First-principles data

Calculations on α-YSF (100) (P4/nmm) (9.3 Å thick layer) with HSE06 yield an electron affinity of 3.1 eV.

Calculations on Ni2HfSi2 (I4/mmm) with r2SCAN+rVV10 yield a density of states within about 0.4 eV of the Fermi level of 0.528 states/eV per atom.